Calculated properties

- anatase O2Ti [I41/amd], defect pair of substitutional N on the O site and substitutional N on the O site, most favourable atomic arrangement for each defect charge: DD-r2SCAN (remark: the pair may not be bound; not checked against measurements) V_rel (q = -2, EF = VBM) 3.8 Å3, relaxation volume for q = -2, EF at the CBM 4.3 Å3, change in formation energy per unit tensile biaxial strain in the (001) plane for charge state -2 with the Fermi level at the valence band maximum -179 meV/%, ∂E_form/∂ε for [100] uniaxial loading with free lateral relaxation, tensile strain positive, charge -2, Fermi energy at the VBM -72 meV/%
- HfO4Zr [Pc], substitutional W on the Hf site, ordered alloy, ground-state structure in each charge state: DD-r2SCAN (remark: not checked against measurements) V_rel (q = +2, EF = VBM) -4.4 Å3, relaxation volume for q = +2, EF at the CBM 0.0 Å3, change in formation energy per unit tensile biaxial strain in the (001) plane for charge state +2 with the Fermi level at the valence band maximum 62 meV/%, ∂E_form/∂ε for [100] uniaxial loading with free lateral relaxation, tensile strain positive, charge +2, Fermi energy at the VBM -41 meV/%